First-principles data

compound  space group  case  functional  remark  quadrupole coupling eQVzz/h of ⁶⁹Ga [MHz]  field-gradient asymmetry η  net spin on the atom (in its Voronoi cell) [electrons]  net s spin on the atom (in its PAW sphere) [electrons]  net p spin on the atom (in its PAW sphere) [electrons]  net d spin on the atom (in its PAW sphere) [electrons]
wurtzite GaN  P63mc  Sc on Ga's site next to interstitial F, charge 0, spin 1/2, about Cs symmetry, nucleus: Ga with 4 N at 1.95 to 1.96 Å, 2.7 Å from the atom with the most spin  HSE06 hybrid DFT  this charge is never the stable one  4.30  0.80  -0.001  -0.002  -0.004  0.002